compound  system  theory  remark  result
SiH$_3$ adsorbed on Ru(0001)  in-plane cell area 1.02 nm²  RPBE//rev-vdW-DF2  -  integral formation energy per adsorbate at 1.0 nm⁻², SiH$_4$(g)/H$_2$(g) references -1.96 eV; integral formation energy per adsorbate at 5.9 nm⁻², SiH$_4$(g)/H$_2$(g) references -1.59 eV; integral formation energy per adsorbate at 6.9 nm⁻², SiH$_4$(g)/H$_2$(g) references -1.32 eV
OH-covered Si-terminated CoSi$_2$(111)  in-plane cell area 1.12 nm²  RPBE//rev-vdW-DF2  not checked against measurements; the surface itself rearranges; lies above a mixture of thinner and denser layers in rev-vdW-DF2; the thin slab's top layer has slid  integral formation energy per adsorbate at 5.4 nm⁻², H$_2$O(g)/H$_2$(g) references -0.60 eV; integral formation energy per adsorbate at 8.1 nm⁻², H$_2$O(g)/H$_2$(g) references -0.71 eV; integral formation energy per adsorbate at 9.9 nm⁻², H$_2$O(g)/H$_2$(g) references -0.59 eV